## Cr diffusion in bulk hcp Ru
r²SCAN results
remark: this method missed its lab check
activation energy for diffusion (including any defect formation energy): 4.98 eV

## N diffusion along the Σ11 (113)[1-10] symmetric tilt grain boundary in fcc Cu
r²SCAN results
remark: this method missed its lab check
sum of migration energy along [1-10] and any defect formation energy: 0.99 eV
sum of migration energy along [33-2] and any defect formation energy: 1.22 eV
minimum activation energy over directions, referenced to bulk diffusion: -0.09 eV
minimum Q_gb plus segregation energy, relative to lattice diffusion: -0.69 eV

## Mg diffusion along the coincident-site Cu(111)/TaN(0001) heterointerface (Ta-terminated, WC-type TaN), 4:3 coincidence cell, rotation angle 30°, TaN strained by -0.6% and -0.6%
RPBE results
remark: the same calculation in r2SCAN missed its lab check; an idealized interface
sum of migration energy along [-101] and any defect formation energy: 1.08 eV
sum of migration energy along [1-21] and any defect formation energy: 1.08 eV
minimum activation energy over directions, referenced to bulk diffusion: -0.47 eV
minimum Q_gb plus segregation energy, relative to lattice diffusion: -0.56 eV

## grain boundary diffusion of N along the Σ7 (321)[-111] symmetric tilt boundary in fcc Ir
GGA-PBEsol results
remark: the same calculation in r2SCAN missed its lab check
sum of migration energy along [-111] and any defect formation energy: 0.90 eV
sum of migration energy along [1-45] and any defect formation energy: 1.14 eV
minimum activation energy over directions, referenced to bulk diffusion: -1.21 eV
minimum Q_gb plus segregation energy, relative to lattice diffusion: -2.47 eV